Simulation summary

(001) Hf$_{6}$Fe$_{5}$Co surface in Immm, 13.2 Å thin film by DFT (r2SCAN) (remark: doubtful) => surface energy 2.21 J/m²
(11-20) NbCrGaC surface in P6$_{3}$mc, 4.5 Å thin film by DFT-PBEsol => surface energy 2.60 J/m²
FeCo4Pt5 in Pmmm, (110) surface, 6.5 Å film by DFT (r2SCAN) => surface energy 1.84 J/m²
(11-20) SrNiCuSi surface in P-6m2, 8.1 Å thin film by HISS (remark: doubtful: it includes the strain energy of another functional's geometry) => surface energy 1.15 J/m²
(101) Cd$_{2}$GeSe$_{4}$ surface in I-42m, 21.0 Å thin film by DFT (r2SCAN) => surface energy 0.27 J/m²
(010) LiCNS surface in Pnma, 9.1 Å thin film by vdW-DF3-opt2 (remark: doubtful: it includes the strain energy of another functional's geometry) => surface energy 0.26 J/m²
(001) V$_{3}$Cu$_{2}$ surface in I4/mmm, 6.9 Å thin film by DFT-PBEsol => surface energy 2.39 J/m²
Y2LuScO6 in P21/c, (010) surface, 10.9 Å film by MACE-MPA-0 (machine-learned potential) => surface energy 1.30 J/m²
(11-20) Y$_{2}$SSeH$_{2}$ surface in P-3m1, 5.6 Å thin film by DFT (r2SCAN) => surface energy 1.17 J/m²
(11-20) Sr$_{2}$P surface in R-3m, 11.1 Å thin film by HISS (remark: doubtful: it includes the strain energy of another functional's geometry) => surface energy 0.61 J/m²
(101) Hf$_{4}$CoBi$_{2}$ surface in I4/mcm, 11.5 Å thin film by r²SCAN+rVV10 => surface energy 1.81 J/m²
IrAl2 in P-62m, (10-10) surface, 6.1 Å film by hybrid DFT (HSE06) (remark: doubtful: it includes the strain energy of another functional's geometry) => surface energy 2.00 J/m²
(100) TaPd surface in P4/nmm, 6.6 Å thin film by EAM (force field) => surface energy 2.00 J/m²
(100) CaMgSb$_{2}$ surface in Pmmn, 10.9 Å thin film by DFT (r2SCAN) => surface energy 0.79 J/m²
(100) SrCa$_{2}$Zn$_{2}$ surface in Cmmm, 8.8 Å thin film by hybrid DFT (HSE06) (remark: doubtful: it includes the strain energy of another functional's geometry) => surface energy 0.63 J/m²
(100) Sr$_{2}$ScO$_{3}$Cl surface in P4/nmm, 10.2 Å thin film by DFT-PBEsol => surface energy 0.81 J/m²
(100) Fe$_{2}$PdAl$_{2}$B$_{2}$ surface in Cmmm, 4.3 Å thin film by DFT-PBEsol => surface energy 2.79 J/m²
(10-10) Mg$_{2}$RhAl$_{3}$ surface in P6$_{3}$/mmc, 4.5 Å thin film by DFT (r2SCAN) => surface energy 1.09 J/m²
Mg2SiO4 in Fddd, (001) surface, 5.4 Å film by MACE-MPA-0 (machine-learned potential) => surface energy 1.05 J/m²
(11-20) TiNb$_{3}$CN$_{3}$ surface in R3m, 4.6 Å thin film by DFT-PBEsol => surface energy 2.89 J/m²
(11-20) TlCrOsO$_{6}$ surface in P312, 7.6 Å thin film by PET-OMat-S (machine-learned potential) => surface energy 0.35 J/m²
(10-10) Sc$_{3}$Pd$_{2}$Al$_{3}$Si surface in P-62m, 18.4 Å thin film by WC (remark: doubtful: it includes the strain energy of another functional's geometry) => surface energy 1.73 J/m²
(10-11) Sr$_{4}$S$_{3}$ surface in R-3m, 3.6 Å thin film by DFT (r2SCAN) => surface energy 0.66 J/m²
Hf2GeN in P63/mmc, (11-20) surface, 4.8 Å film by DFT-PBEsol => surface energy 1.93 J/m²
(11-20) CdHgO$_{2}$ surface in R-3m, 7.0 Å thin film by TPSS (remark: doubtful: it includes the strain energy of another functional's geometry) => surface energy 0.39 J/m²
(100) Sc$_{2}$CuGa$_{2}$ surface in P4/mbm, 12.9 Å thin film by DFT (LDA) (remark: doubtful: it includes the strain energy of another functional's geometry) => surface energy 1.93 J/m²
(100) LaTiAlGe$_{2}$ surface in I-4m2, 6.1 Å thin film by DFT (LDA) (remark: doubtful: it includes the strain energy of another functional's geometry) => surface energy 1.62 J/m²
(110) MgScCu$_{2}$ surface in Fm-3m, 8.9 Å thin film by HSEsol (remark: doubtful: it includes the strain energy of another functional's geometry) => surface energy 1.35 J/m²
(11-20) NiPtBi$_{2}$ surface in P-3m1, 10.7 Å thin film by mBEEF (remark: doubtful: it includes the strain energy of another functional's geometry) => surface energy 0.74 J/m²
(100) Pd$_{2}$Zn$_{3}$Al$_{2}$ surface in C2/m, 8.7 Å thin film by DFT-PBEsol => surface energy 1.57 J/m²
(100) nickel bismuthide surface in Cmcm, 3.7 Å thin film by r²SCAN+rVV10 => surface energy 0.69 J/m²
(010) Ba$_{5}$ZnIn$_{2}$ surface in Pbam, 7.1 Å thin film by SOGGA (remark: doubtful: it includes the strain energy of another functional's geometry) => surface energy 0.41 J/m²